Calculated properties

Sc3Ru2Cu (P4/mmm, #123), fixed Ti3Ru2Cu cell; GGA-PBEsol; ab-plane electron-phonon resistivity at 300 K: 8.218 μΩ cm; c-axis ρe-ph at 300 K: 6.694 μΩ cm; electron-phonon interaction constant lambda: 0.215; electron mean free path at 300 K: 14.50 nm
CsScS2 (P63/mmc, #194), uniaxial strain ∥ [1-100]: -3%; MACE-MPA-0+D3(BJ) (machine-learned potential); volume: 24.8 Å³ per atom
NbV2SiC4 (P3m1); mBEEF; volume: 11.7 Å³ per atom
NiPt5Fe2 (I4/mmm), -3.6% biaxial strain in the (001) plane; GGA-PBEsol; volume: 13.4 Å³ per atom